formula & symmetry & functional & formation energy from the elements [eV/atom] \\
\hline
AlRuCoCr & F-43m, no. 216 & r2SCAN & -0.29 \\
V5Ir2Pt4 & Pbam & r2SCAN & -0.59 \\
C12H12CuN2O2S & P-1 & r2SCAN+rVV10 & -0.11 \\
HfCu2 & P6/mmm & r2SCAN & -0.14 \\
ordered Sr$_{2}$Mg$_{0.5}$Zn$_{0.5}$ & P4/mmm, no. 123 & r2SCAN & -0.07 \\
ZnMg$_{2}$Ca$_{2}$ & Cmc2$_{1}$, no. 36 & r2SCAN & -0.13 \\
ZnAl2Br8 & C2/m & r2SCAN+rVV10 & -1.16 \\
B2 HgLa & - & r2SCAN & -0.58 \\
VOF2 & P31 & r2SCAN+U & -2.86 \\
Sn$_{2}$InMg$_{9}$ & P4/mmm, no. 123 & r2SCAN & -0.13 \\
Ag4Sb3S8 & R-3m & r2SCAN & -0.12 \\
Sn$_{2}$AgTe$_{3}$ & Immm, no. 71 & r2SCAN+rVV10 & -0.22 \\